DFT (PBEsol) predicts that a (110)-oriented surface of MnCoPtGa (space group F$\bar{4}$3m, #216) (film thickness 8.4 Å) has a mean distance to the nearest neighbour of 2.499 Å, a distance between the film's outermost nuclei of 6.558 Å and a shortest distance between two atoms of 2.394 Å.
DFT (r2SCAN) gives a (100)-oriented surface of Pb$_{5}$S$_{3}$SeTe (space group Imm2, #44) (film thickness 6.4 Å) a mean distance to the nearest neighbour of 2.904 Å, a distance between the film's outermost nuclei of 4.642 Å and a shortest distance between two atoms of 2.798 Å.
DFT (PBEsol) predicts that a (100)-oriented surface of DyCuSb$_{2}$ (space group P4/nmm, #129) (film thickness 4.3 Å) has a mean distance to the nearest neighbour of 2.719 Å, a distance between the film's outermost nuclei of 3.179 Å and a shortest distance between two atoms of 2.574 Å.
DFT (r2SCAN) gives a (010)-oriented surface of Ca$_{2}$Zn$_{3}$Al (space group Cm, #8) (film thickness 6.7 Å) a mean distance to the nearest neighbour of 2.759 Å, a distance between the film's outermost nuclei of 4.791 Å and a shortest distance between two atoms of 2.582 Å.
DFT (r2SCAN) gives the (11-20) surface of ScS (space group P63/mmc) (7.2 Å film) a mean distance to the nearest neighbour of 2.491 Å, a distance between the film's outermost nuclei of 5.794 Å and a shortest distance between two atoms of 2.442 Å.
DFT (r2SCAN) gives a (110)-oriented surface of Sc$_{2}$AgGa (space group P4/mmm, #123) (film thickness 4.7 Å) a mean distance to the nearest neighbour of 2.820 Å, a distance between the film's outermost nuclei of 2.889 Å and a shortest distance between two atoms of 2.817 Å.
hybrid DFT (HSE06) gives a (11$\bar{2}$0)-oriented surface of CsLaTe$_{2}$ (space group R$\bar{3}$m, #166) (film thickness 11.7 Å) a mean distance to the nearest neighbour of 3.318 Å, a distance between the film's outermost nuclei of 10.12 Å and a shortest distance between two atoms of 3.081 Å.
DFT (PBEsol) predicts that a (10-10) film of SrPt2CuSi2 (about 11 Å thick (on the ordered crystal's own axes), with Ni for the outermost Pt) has a mean distance to the nearest neighbour of 2.486 Å, a height between the outermost atoms of 9.479 Å and a distance from a replaced site to the nearest atom of the rest of the film of 2.143 Å.